Calculated properties

Be2GeON2 (C2) | r²SCAN | average volume per atom 8.5 Å³/atom
Cu₂TaZr₂C₃ (I4/mmm, no. 139) | r²SCAN | modulus of rigidity 137 GPa | elastic modulus (E) 336 GPa
KMn₄Fe₂O₁₂H (C2/m, no. 12) | r2SCAN+U | largest site-resolved magnetic moment 3.92 μ_B | spontaneous magnetization 0.11 T | min(E_non-FM) − EFM -39 meV per magnetic atom
K₂SiC₂₃NPF₁₂ (P1, no. 1), (010) facet | r2SCAN+rVV10 | surface energy σ 0.27 J/m^2
YVI5 (P-1) | r2SCAN+U+rVV10 | average volume per atom 37.9 Å³/atom
silver iodide (Fm3̄m, no. 225) | r²SCAN | formation energy -0.27 eV atom⁻¹ [measured: AgI (phase not stated): formation enthalpy = -61.84 kJ/mol (298 K)]
SrRu₂SiBi₂ (P1, no. 1) | r²SCAN (remark: the magnetic order is undecided) | net spin moment 0.01 μ_B/atom
Ta₂FeTe₆ (C2/m, no. 12) | r2SCAN+rVV10 | net spin moment 0.00 μ_B/atom